First-principles data

formula; space group; system; functional; result
ordered Pb₃Zn₂Se₂Te₀.₅S₂.₅; #6; -; PET-MAD-S 1.6 (machine-learned potential); compression modulus 44 GPa
C₂H₈CdN₂O₄Te₂; #14; P = 8 GPa; r²SCAN+rVV10; mean atomic volume 10.6 Å³ per atom
Nb4Pt3Rh; Pmmm; -; HSE06; lowest zone-center optical phonon frequency (negative if imaginary) 97.15 1/cm
Mg3ZnSn2Si2O12; P1; -; AM05; theoretical direct band gap 2.558 eV